amorphous InGaZnO4 (a-InGaZnO4), O atom (bonded to 1 In, 2 Ga and 1 Zn; 3.20 Å from the defect) at an O vacancy holding one H (charge -1; as H on metal; the missing O was bonded to 1 In, 1 Ga and 2 Zn; nearest metals Zn at 1.9 Å, Zn at 2.1 Å, In at 2.7 Å, Ga at 2.7 Å and Zn at 3.1 Å); r2SCAN (remark: such values missed their lab check; a learned potential made the glass; metals trap two of the electrons, and in HSE06 such forms are almost never as stable as charge +1); C_Q(¹⁷O) -3.14 MHz; quadrupole asymmetry parameter η 0.54